[r2SCAN] RbCrO2 (rubidium chromium oxide) (No. 166): bulk modulus (K) = 126 GPa, modulus of rigidity = 78 GPa, Young's modulus = 194 GPa
[r2SCAN] BaSrTi2O6 (barium strontium titanium oxide) (No. 99): heat of formation = -3.4 eV atom⁻¹
[PBE] CuPdAsS2 (Cmc21): total magnetic moment per atom = 0.0 μB/atom
[r2SCAN] KHgF3 (potassium mercury fluoride) (No. 161): mass per unit volume = 5.66 g/cm³, energy above the convex hull of competing phases = 14 meV per atom, atomization energy per atom = 2.95 eV atom⁻¹